DFT results

crystal, symmetry, case, method, remark, result
SrIrZn2, "P63/mmc, No. 194", "Au at the Zn position, site fraction 1/16", HSE12s, "doubtful: the cells may differ in a second way, such as a distortion that only some of them made, so their differences needn't come from the stated change", density of states within about 0.4 eV of the Fermi level 0.418 states/eV per atom
Sr2Ni3, "Cmce, No. 64", -, HSE, -, calculated band gap 0.00 eV